{"compound": "hydroxylated α-cristobalite SiO2(101) with 4.9 single silanols per nm²", "system": "reaction O-H* + SbCl3 → O-SbCl2* + HCl (first ligand exchange), in-plane supercell area 1.63 nm²", "method": "transition-state theory on r2SCAN+rVV10", "remark": "this method missed its lab check on barriers; the products lie above the transition state", "log10 k (s⁻¹) for barrier crossing from the adsorbed state, 300 °C": 6.8, "log10 k (s⁻¹) for barrier crossing from the adsorbed state, 400 °C": 7.5}